First-principles data

PBEsol predicts that a thin film exposing the (110) face of PdCuZnAl (~11 Å thick) has a unit-cell edge length a of 4.222 Å, a unit-cell parameter b of 5.971 Å, an average distance from each atom to its closest neighbor of 2.546 Å and an out-of-plane distance between the outermost atoms of 8.622 Å. r2SCAN gives Ag2Cu2TiS4 (I-42m) a unit-cell edge length a of 5.528 Å and a cell length c of 11.69 Å. r2SCAN predicts that a substitutional Ti dopant in gray antimony (Sb) (1 out of 32) has a unit-cell edge length a of 4.310 Å, a cell length c of 11.51 Å, an average bond length at the dopant site (6 nearest neighbors) of 2.914 Å and a relative change in volume per atom of -2.273 %. HSE06 gives a 2D form of YHBrI a unit-cell edge length a of 3.917 Å and an out-of-plane distance between the outermost atoms of 3.998 Å. r2SCAN predicts that Bi substituting for Pb (site 1 of 2) in NaScPb2O6 (R3) (1 in 6) has a unit-cell edge length a of 5.598 Å, a cell length c of 14.86 Å, an average bond length at the dopant site (6 nearest neighbors) of 2.192 Å and a relative change in volume per atom of 1.171 %. r2SCAN predicts that a Fe substitutional on Rh in BaRhZn2 (R3m, rhombohedral) (1 out of 8) has a unit-cell edge length a of 4.395 Å, a cell length c of 16.99 Å, an average bond length at the dopant site (6 nearest neighbors) of 2.561 Å and a relative change in volume per atom of 0.252 %. HSE06 gives Ba2MgB2S6 (C2/m, monoclinic) a unit-cell edge length a of 11.43 Å, a unit-cell parameter b of 6.418 Å, a cell length c of 7.711 Å, a crystal density of 3.406 g/cm^3, an average distance from each atom to its closest neighbor of 2.139 Å and an angle between the a and c axes of the conventional cell of 117.9 °. HSE06 predicts that RuPS (P21/c) has a unit-cell edge length a of 5.696 Å, a unit-cell parameter b of 5.743 Å and a cell length c of 5.767 Å. r2SCAN gives Mn8Si (I4/mmm, tetragonal) a unit-cell edge length a of 7.387 Å and a cell length c of 3.488 Å. r2SCAN+D3(BJ) gives Mo2Re2S7Se (Pm, monoclinic) a unit-cell edge length a of 5.546 Å, a unit-cell parameter b of 3.154 Å and a cell length c of 12.37 Å. PBEsol predicts that Rb2CdNiF6 (Fm-3m, cubic) (remark: not the ground state) has a unit-cell edge length a of 8.441 Å. r2SCAN gives an Ag substitutional on Au (12-fold site) in MgAu5Bi (P4/mmm, tetragonal) (1 out of 20) a unit-cell edge length a of 4.063 Å, a cell length c of 8.607 Å, an average bond length at the dopant site (12 nearest neighbors) of 2.880 Å and a relative change in volume per atom of 0.029 %.